* BiRhGeO6 in P-31c, (0001) surface, ending in half a plane of Bi over 3 O: r2SCAN workfunction 4.93 eV
* ZnBe₃Te₄ in P4̄3m, no. 215, Te-on-Zn antisite: r2SCAN with HSE06 band edges charge-state transition level (2+/+) referenced to the VBM 0.38 eV, charge-state transition level (2+/+) under the CBM 2.33 eV, charge-state transition level (+/0) referenced to the VBM 0.78 eV, charge-state transition level (+/0) under the CBM 1.93 eV, charge-state transition level (0/-) referenced to the VBM 1.73 eV, charge-state transition level (0/-) under the CBM 0.99 eV